Calculated properties

| Crystal | Symmetry | System | Theory | Calculated minimum vertical band gap [eV] |
|---|---|---|---|---|
| CdZn$_{5}$S$_{4}$Te$_{2}$ | Cm, no. 8 | - | PBEsol+D3 | 0.908 |
| MgCdTe$_{2}$ | P-4m2, no. 115 | - | HSE06 | 2.306 |
| AgAl$_{3}$As$_{2}$Te$_{2}$ | P-4m2, no. 115 | -0.8% (100) biaxial strain | DD-RSH-CAM | 1.763 |
| Sr$_{2}$Hf$_{3}$O$_{8}$ | C2/m, no. 12 | under 1.5 GPa | PBEsol | 4.465 |
| MgP$_{2}$ | I4$_{1}$22, no. 98 | - | HSE06 | 2.032 |
| CdInAlSe$_{3}$Te | P1, no. 1 | - | HSE06 | 2.129 |
| SnSi$_{7}$ | Cmm2, no. 35 | - | revM06 | 1.886 |
| CsCaSbCl$_{6}$ | P312, no. 149 | - | DD-RSH-CAM | 6.111 |